First-principles data

| crystal | symmetry | case | functional | remark | result |
|---|---|---|---|---|---|
| Si | - | Geᵢ, total spin moment of 1 μB in the +1 charge state and 0 μB in the 0 charge state, with a metastable structure in the +1 charge state | HSE06 | one charge is never the lowest (negative U) | mass-weighted displacement ΔQ between the charge states (+1/0) 4.49 amu^½ Å; largest displacement of an atom between the charge states (+1/0) 0.59 Å |
| Ta on Al's site in a stack of amorphous Al₂O₃ between TaN(001) electrodes with 4.8 more O per nm² | - | distance 2.4 Å to the electrode's outermost atomic plane, interface 1, bonds to 4 O, 8.0×10¹³ cm⁻² | PBEsol | one site in one model; includes a wider rearrangement of the stack; only its sign was checked against measurements | shift of the electron barrier (positive if the effective work function rises) 0.05 eV |
| Nb | Im3̄m | isolated [111] nanowire with a diameter of 1.73 nm, made, 37 atoms in one repeat length | r²SCAN | this method missed its lab check on elements' work functions; magnetic here, unlike the bulk, perhaps spuriously | work function 4.21 eV |
| amorphous InGaZnO4 of low density (5.53 g/cm³) | - | O atom (neighbours Ga at 1.84 Å (which has 4 O), Ga at 1.84 Å (4 O), Zn at 1.93 Å (4 O)), defect-free, quenched sample 3, 1 eV broadening, energy scale calibrated to ZnO's measured peak | r2SCAN with a full core hole | such values missed their lab check; a learned potential made the glass | onset of the O K-edge absorption (where the cross-section reaches 0.25 Mb) 532.48 eV; centroid of the O K-edge absorption (over 528 to 548 eV) 538.89 eV; peak energy of the O K-edge absorption (1st of 4 peaks) 535.0 eV; peak energy of the O K-edge absorption (2nd of 4 peaks) 538.3 eV; peak energy of the O K-edge absorption (3rd of 4 peaks) 541.9 eV; peak energy of the O K-edge absorption (4th of 4 peaks) 545.6 eV |
| splitting of the BN adsorbate into boron and nitrogen adatoms on the silicon-terminated (011) face of PtSi (unit-cell edges b < a < c) | - | - | r2SCAN+rVV10//rev-vdW-DF2 | not checked against measurements; the surface itself rearranges | reaction energy (each species adsorbed separately) 2.13 eV |
| TiN (100), bare | - | reaction [C6H6N]* + Mo(PhEt)2 → [C6H6N]Mo(PhEt)* + PhEt (Mo(PhEt)2 = bis(ethylbenzene)molybdenum) at a full inhibitor layer of aniline (bound by aniline → C6H6N* + ½ H2; 4.5 per nm²), less one molecule per cell,, cell footprint 1.78 nm², gas pressure set to 10 Pa | transition-state theory on r2SCAN+rVV10 | not checked against measurements; with estimated vibrations | Arrhenius activation energy of desorption of the gaseous product (250 °C) 0.69 eV; log10 of the prefactor of desorption of the gaseous product in s⁻¹ (250 °C) 16.2; log10 of the rate constant of desorption of the gaseous product in s⁻¹ (250 °C) 9.5 |
| Sr-Ge co-doped wurtzite AlN with 4.17% Sr and 4.17% Ge on the cation sites | - | no applied stress, one SQS realization with cell contents Al₄₄Sr₂Ge₂N₄₈ | HSE06 | - | static permittivity perpendicular to c (at fixed strain) 8.15; static permittivity along c (at fixed strain) 10.17 |
| FeBr(CO)₂⁻(g) → FeBr(CO)⁻(g) + CO(g) | - | - | ωB97M-V//ωB97X-D3(BJ) | not checked against measurements; unsure, as CCSD(T) disagrees; spin-contaminated | dissociation energy at 0 K 1.17 eV |
| a free-standing (110) film of 6 cation layers cut from tetragonal (P42/nmc) HfO2 | - | indexed on a 3.6 × 3.6 × 5.2 Å cell, with 4 H2O taken up on each face per 26 Å² cell | HSE06 on r2SCAN+rVV10 geometries | not checked against measurements; some molecules are loosely bound and turn easily; sensitive to the arrangement of H; the k-mesh can miss a band edge | electron affinity (from the bulk band edge, mean of both faces) 1.10 eV |
| gaseous GeBr4⁻ | - | doublet, anion of: germanium tetrabromide | ωB97X-D3(BJ) | - | shortest Ge-Br distance (center to ligand) 2.379 Å; longest Ge-Br distance (center to ligand) 2.509 Å; smallest Br-Ge-Br angle 102 degrees; largest Br-Ge-Br angle 138 degrees |
| gas-phase dissociative ionization e⁻ + Ga(NHMe) → Ga⁺ + NHMe + 2 e⁻ | - | - | PBE0-D3(BJ)//ωB97X-D3(BJ) | not checked against measurements | thermochemical threshold energy at 0 K 9.27 eV |
| Ca-doped wurtzite AlN with 6.25% cation substitution and compensating N vacancies on 2.08% of N sites | - | no applied stress, one SQS realization with cell contents Al₄₅Ca₃N₄₇ | r2SCAN+rVV10 | - | longitudinal sound speed along c at open circuit 10.26 km/s |
| gas-phase reaction GeH2(NH3) → GeH2 + NH3 | - | - | a collision-limit estimate on PBE0-D3(BJ) | not checked against measurements | log10 of an upper bound on the high-pressure rate constant in s⁻¹ (200 °C) 5.8; log10 of an upper bound on the high-pressure rate constant in s⁻¹ (300 °C) 7.6; log10 of an upper bound on the high-pressure rate constant in s⁻¹ (400 °C) 8.9 |
| the aqueous equilibrium [Y(H2O)8]³⁺ + C2H3O2⁻ ⇌ [Y(C2H3O2)(H2O)6]²⁺ + 2 H2O | - | ligand, in any protonation state: acetate | PBE0-D3(BJ)/SMD//B3LYP-D4 with 12 explicit outer waters | the same calculation in ωB97M-V/SMD missed its lab check; the method's mean absolute error on like measurements is 2.2 log units | log10 of the binding constant at 25 °C 6.3 |
| wurtzite ZnO with Li on 16.7% of the cation sites and Al on 16.7% of the cation sites | - | stress-free, one quasi-random Zn32Li8Al8O48 cell | r²SCAN | not checked against measurements | lattice constant a 3.194 Å; lattice constant c 5.101 Å |
| Al atom dissolved interstitially in amorphous Al₂O₃ | - | EF = Eg/2 above the VBM | r²SCAN | not checked against measurements; a learned potential made the glass | most stable charge state 3 e |
| Si₂ON₂ | Cmc2₁ | Ag_{Si} | DD-RSH-CAM | less sure for a partly filled d or f shell; the host's gap may be too wide | transition level above valence band (+1/0) 1.68 eV; transition level below conduction band (+1/0) 6.43 eV; transition level above valence band (0/-1) 2.35 eV; transition level below conduction band (0/-1) 5.76 eV; transition level above valence band (-1/-2) 3.49 eV; transition level below conduction band (-1/-2) 4.62 eV |
| zinc blende Zn0.67Mg0.33O with Ga on 12.5% of the cation sites and compensating vacancies on 6.25% of the cation sites | - | stress-free, one quasi-random Zn23Mg16Ga6O48 cell | HSE06 on r2SCAN+rVV10 geometries | this method missed its lab check | theoretical band gap (counting any defect levels) 2.80 eV |
| amorphous Si3N4 with 4.3 NH2 and 4.3 NH per nm² | - | reaction [C4H11N]* + MoO2Cl2 → [C4H11N]·MoO2Cl2 at a full inhibitor layer of butylamine (bound by BuNH2 → C4H11N*; 1.7 per nm²), 1.16 nm² cell, gas at 10 Pa | transition-state theory on optB88-vdW//r2SCAN+rVV10 | not checked against measurements; an unconfirmed saddle; its edge-sharing tetrahedra may be unusually reactive; one patch of a glass that a learned potential made; the slab has a lower form; with estimated vibrations | Arrhenius activation energy of the reaction from the adsorbed state (400 °C) 0.76 eV; log10 of the rate constant of the reaction from the adsorbed state in s⁻¹ (400 °C) 7.5; log10 of the reverse rate constant in s⁻¹ (400 °C) 9.5; log10 of the reaction probability per collision (400 °C) 0.0 |
| dissociation of adsorbed SiHI₂ into SiHI* and I* on Si-terminated t-MoSi₂(112) (tetragonal) | - | - | harmonic transition-state theory on rev-vdW-DF2 | this method missed its lab check on barriers | log10 of the forward rate constant in s⁻¹ (200 °C) 12.3; log10 of the forward rate constant in s⁻¹ (300 °C) 12.3; log10 of the forward rate constant in s⁻¹ (400 °C) 12.3; log10 of the backward rate constant in s⁻¹ (300 °C, per site at unit coverages) 8.0 |
| gas-phase dipolar dissociation e⁻ + Mn(OH)(CO)₃ → Mn(OH)(CO)₂⁻ + CO⁺ + e⁻ | - | - | B2GP-PLYP-D3(BJ)//ωB97X-D3(BJ) | not checked against measurements; the double hybrid and the other functionals disagree; a ground state's spin is unsure | thermochemical threshold energy at 0 K 15.16 eV |
| N dangling bond (backed by two Si) near the interface of Si₄O₅N₂ on Si(001) | - | 4.6 Å into the amorphous Si4O5N2 from interface 2, total charge 0, reaction: N-H + H′2 → N-H′ + HH′ | HSE06 | one path at one site in one model; the reactants have a lower arrangement; not checked against measurements | forward barrier 3.13 eV; reaction energy (final less initial state) 0.00 eV |
| ceria (CeO₂) | Fm3̄m | Mg_{Ce} | r²SCAN | the spin is unsure | unpaired electrons (charge +3) 1; unpaired electrons (charge +2) 0.0; unpaired electrons (charge +1) 1; unpaired electrons (charge 0) 0.0; unpaired electrons (charge -2) 0.0 |
| bare Cu(111) | - | surface Cu atom (bonded to 9 Cu, and to Al and Cl of the adsorbate; 0.1 Å above the adsorbate-free surface's top heavy atom) beside reacted Al2Cl6 (split into Al2Cl5 (on Cu) and Cl (on Cu)), coverage 1.14 per nm² | r2SCAN+rVV10 | other products may be lower | shortest bond length Cu-Cu 2.51 Å; longest bond length Cu-Cu 2.54 Å; bond length Cu-Al (to the adsorbate) 2.64 Å; bond length Cu-Cl (to the adsorbate) 2.69 Å |